{"compound": "strontium scandium telluride SrSc2Te4", "space_group": "No. 62", "method": "HSE", "calculated least direct gap [eV]": 1.08}
{"compound": "rubidium tin phosphide Rb2SnP2", "space_group": "No. 72", "method": "HSE", "calculated least direct gap [eV]": 2.36}
{"compound": "actinium antimonide AcSb", "space_group": "No. 225", "method": "HSE", "calculated least direct gap [eV]": 0.68}
{"compound": "Ra2PrInTe5", "space_group": "Cmc21", "method": "HSE", "remark": "4f levels left out", "calculated least direct gap [eV]": 1.27}
{"compound": "TeSe", "space_group": "No. 1", "observed": "Se0.5Te0.5 (alloy, P3121): optical gap = 0.75 eV (approximate, nominal composition, optical absorption)", "method": "HSE", "calculated least direct gap [eV]": 1.09}
{"compound": "cadmium beryllium sulfide Cd3BeS4", "space_group": "No. 121", "method": "r²SCAN+rVV10", "calculated least direct gap [eV]": 2.13}
{"compound": "scandium aluminum oxide Sc3Al5O12", "space_group": "No. 230", "method": "r²SCAN0", "calculated least direct gap [eV]": 7.05, "density [g/cm³]": 3.92, "energy above competing phases [meV/atom]": 28}
{"compound": "radium gallium oxide RaGa4O7", "space_group": "No. 62", "method": "HSE", "calculated least direct gap [eV]": 4.47, "calculated band gap with spin-orbit coupling [eV]": 4.44}
{"compound": "lead(II) sulfide (PbS)", "space_group": "No. 62", "observed": "PbS (rocksalt, Fm-3m): smallest direct gap = 0.41 eV (300 K)", "method": "HSE", "calculated least direct gap [eV]": 1.75}
{"compound": "ordered Mg0.5Hg0.25Cd0.25Se", "space_group": "No. 121", "method": "HSE", "calculated least direct gap [eV]": 1.98}
{"compound": "lanthanum bismuth oxide La2Bi4O9", "space_group": "No. 5", "method": "HSE", "calculated least direct gap [eV]": 2.56}
{"compound": "Al2S3", "space_group": "R-3m", "observed": "Al2S3 (P61): band gap = 4.1 eV; Al2S3 (wurtzite): density = 2550 kg/m³", "method": "HSE06+D3", "calculated least direct gap [eV]": 2.70, "density [g/cm³]": 2.85, "energy above competing phases [meV/atom]": 69}
{"compound": "Pr2SiO4(CN2)", "space_group": "No. 2", "method": "HSE", "remark": "4f levels left out", "calculated least direct gap [eV]": 5.13, "calculated band gap with spin-orbit coupling [eV]": 5.09}
{"compound": "lanthanum arsenate (LaAsO4)", "space_group": "No. 141", "method": "HSE", "calculated least direct gap [eV]": 6.13}
{"compound": "Bi3SbSe6", "space_group": "R3m", "method": "HSE", "calculated least direct gap [eV]": 0.68}
{"compound": "CdSbS2Br", "space_group": "No. 12", "method": "HSE", "calculated least direct gap [eV]": 2.38}
{"compound": "chalcopyrite lithium gallium telluride", "observed": "band gap = 2.31 eV (chalcopyrite)", "method": "r²SCAN+rVV10", "calculated least direct gap [eV]": 2.23}
{"compound": "GeAs2Se4", "space_group": "No. 166", "method": "HSE06+D3", "calculated least direct gap [eV]": 0.71, "density [g/cm³]": 5.93, "energy above competing phases [meV/atom]": 56}
{"compound": "lanthanum molybdenum oxide La3MoO7", "space_group": "No. 31", "method": "r²SCAN+U", "calculated least direct gap [eV]": 1.25}
{"compound": "La2Ti2O7", "space_group": "P21", "observed": "band gap = 3.8 eV (monoclinic perovskite), density = 5.6 g/cm³", "method": "HSE", "calculated least direct gap [eV]": 4.59, "calculated band gap with spin-orbit coupling [eV]": 4.56, "density [g/cm³]": 5.79, "energy above competing phases [meV/atom]": -19}
{"compound": "strontium lanthanum oxide Sr2La2O5", "space_group": "No. 64", "method": "PBE0", "calculated least direct gap [eV]": 5.69, "calculated band gap with spin-orbit coupling [eV]": 5.65, "density [g/cm³]": 6.20, "energy above competing phases [meV/atom]": 82}
{"compound": "lanthanum silver oxysulfide (LaAgOS)", "space_group": "No. 129", "method": "HSE", "calculated least direct gap [eV]": 2.38}
{"compound": "CuAlTe2", "space_group": "I-42d", "observed": "band gap = 2.06 eV (chalcopyrite, 300 K)", "method": "HSE", "calculated least direct gap [eV]": 2.21}
{"compound": "orthorhombic indium tungstate", "method": "HSE", "calculated least direct gap [eV]": 6.18}